Computed values

Compound & Symmetry & Case & Theory & Remark & Effective mass of electrons [m₀] \\
\hline
Sn$_2$GeSe$_6$ & - & 2D sheet & DFT-PBE & - & 0.30 \\
aluminum tantalate & P$\bar{4}$m2, no. 115 & - & DFT-r2SCAN & doubtful & 0.84 \\
ordered Sn$_{0.5}$Ge$_{2.5}$N$_4$ & R$\bar{3}$m, no. 166 & - & rev-vdW-DF2 & - & 0.13 \\
Zn$_3$S$_2$Se & I$\bar{4}$m2, no. 119 & - & WC & - & 0.14 \\